First-principles data

Within LDA, a neutral vacant Cr site (Vac_Cr) (6-fold site) in Cr1 Cu1 O1 S1 in No. 6 (32-atom cell, μi = μi(pure element)) (remark: doubtful: it includes the strain energy of another functional's geometry) is found to have a formation energy of 1.86 eV.
Within PBE+D3(BJ), a sheet of SnZnSe2 in R3m (1 layer) is found to have a mean distance to the nearest neighbour of 2.564 Å, a height between the outermost atoms of 4.907 Å and a lattice constant a of 3.993 Å.
Within PBE, a Si-for-Sb substitution (Si_Sb) in Ag1 Ba2 Sb1 in No. 225 (1 of 8 replaced) is found to have a calculated gap between filled and empty levels of 0.000 eV.
Ti3NbN4 in R-3m was studied in PET-OMat-S (machine-learned potential), where its elastic constant C44 equals 172.5 GPa.
A Mo-for-Nb substitution (Mo_Nb) in Nb1 Si2 in No. 151 (1 of 9 replaced) was studied in r²SCAN, where its lattice constant a equals 4.779 Å, its lattice constant c equals 6.564 Å, its mean distance from the doped site to its 10 nearest neighbours equals 2.676 Å and its change in volume per atom equals -0.951 %.
Within PBE, the (010) surface of SnGeSb2Te5 in Cm (12.2 Å film) is found to have an ionization potential of 4.39 eV.
Within r2SCAN+D4, a F-for-O substitution (F_O) in Mg1 O1 (1 of 16 replaced) (remark: doubtful) is found to have a net spin moment of the cell of 0.000 μB and a largest spin moment on one atom of 0.000 μB.
Within revTPSS, a Cd-for-Al substitution (Cd_Al) in Al1 As1 Ga1 N1 in No. 156 (biaxially strained by -1% in the ordered crystal's own (0001) plane, 1 out of 9) (remark: doubtful: it includes the strain energy of another functional's geometry) is found to have a substitution energy of 2.07 eV.
A (001) film of BaCl2 (about 9 Å thick, with Br for the outermost Cl) was studied in LDA, where its calculated smallest direct gap equals 4.949 eV.
Within r2SCAN+rVV10, Pb1 S2 Ta1 in No. 194 (remark: doubtful) is found to have a density of states within about 0.2 eV of the Fermi level of 0.325 states/eV per atom.
Al2 Ga3 In1 Sb6 in No. 8 was studied in PBEsol, where its volume equals 29.7 Å³/atom.
A sheet of H2ZnO2 in P-3m1 (4 layers) was studied in revPBE+D3(BJ), where its ionization potential equals 3.48 eV.
Al1 Ga2 In2 P5 in No. 8 was studied in HSE06@PBE, where its calculated band gap equals 2.15 eV.
A freestanding sheet of Bi2 S3 Sb2 Se3 in No. 8 (2 layers thick) was studied in PBE0@PBE, where its calculated smallest direct gap equals 1.239 eV.
A neutral vacant Cu site (Vac_Cu) (next to 1 Al and 11 Cu) in Al1 Cu3 in No. 11 (in the copper-rich limit, using a cell of 32 atoms) was studied in PBEsol, where its formation energy equals 1.25 eV.
Within PBEsol+D3(BJ), a (010) slab of Mg3 O4 Zn1 in No. 12 (thickness t = 6.0 Å) is found to have an electron affinity of 2.94 eV.